Computed values

Formula, Symmetry, Case, Method, ⟨dNN⟩ [Å], Vertical distance between the film's topmost and bottommost nuclei [Å], Minimum distance between any two atoms [Å]
barium triselenide, "Cmcm, no. 63", "(001)-oriented surface, t_film = 14.6 Å", HSE06, 2.583, 12.63, 2.349
Ag3Br2Cl2, "P-1, no. 2", "(110)-oriented surface, t_film = 9.2 Å", r²SCAN, 2.570, 9.204, 2.507
cadmium telluride, "P4_2/mnm, no. 136", "(101)-oriented surface, t_film = 11.9 Å", r²SCAN, 2.783, 10.18, 2.742
gold indium silicide Au4InSi, "P-1, no. 2", "(100)-oriented surface, t_film = 13.4 Å", PBEsol, 2.494, 12.27, 2.357
ScBi3O6, P21/c, "(010) surface, 9.2 Å film", HSE06, 2.093, 7.856, 1.944
CsCNSe, Pnma, "(100) surface, 4.0 Å film", HSE06, 1.807, 3.921, 1.173
IrSiTe, P21/c, "(001) surface, 14.5 Å film", r²SCAN, 2.426, 13.11, 2.272
lanthanum gold silicide La3Au2Si4, "C2/m, no. 12", "(001)-oriented surface, t_film = 8.3 Å", r²SCAN, 2.672, 6.220, 2.444
IrSn2, Fm-3m, "(311) surface, 7.7 Å film", r²SCAN, 2.652, 6.613, 2.608
intermetallic Pd2AuCu3, "P4/mmm, no. 123", "(110)-oriented surface, t_film = 6.4 Å", r²SCAN, 2.572, 4.349, 2.537
magnesium lead fluoride Mg2PbF6, "P-31m, no. 162", "(11-20)-oriented surface, t_film = 10.6 Å", r²SCAN, 1.999, 9.556, 1.898
tantalum tungsten silicide TaW3Si8, "C2/m, no. 12", "(001)-oriented surface, t_film = 7.9 Å", r²SCAN, 2.530, 6.388, 2.513
intermetallic TaNb2Mo3, "Amm2, no. 38", "(010)-oriented surface, t_film = 8.0 Å", r²SCAN, 2.584, 6.420, 2.420
CdHg2Zn2Te5, I-4m2, "(100) surface, 4.5 Å film", HSE06, 2.661, 2.836, 2.579
iron silicide Fe8Si, "I4/mmm, no. 139", "(101)-oriented surface, t_film = 6.2 Å", PBEsol, 2.388, 5.517, 2.367
Pb2CdTe3, P-3m1, "(10-10) surface, 11.6 Å film", HSE06, 2.993, 10.31, 2.822